Simulation summary

[PET-OMat-S (machine-learned potential)] HfTi2InB (space group P4/mmm): volume = 17.4 Å³ per atom
[AM05] Y2Pt3PdSi2 (space group P3m1): density of states within about 0.2 eV of the Fermi level = 0.430 states/eV per atom